Computed values

compound	symmetry	system	method	result
Na₂MnV₂O₇	P-42₁m	-	r2SCAN	net magnetization 0.42 μB per atom
CaIrO3-type magnesium metagermanate	-	-	PBEsol	energy per atom referenced to the C2/m structure 9.22 meV atom⁻¹
WMo₃N₄	P2/m	uniaxial strain ε = -0.5% along [010]	PET-OMat-S (machine-learned potential)	cell volume per atom 10.1 A^3/atom
Zr₃Ti₂O₁₀	I4/mmm	-	MACE-MPA-0 (machine-learned potential)	cell volume per atom 10.7 A^3/atom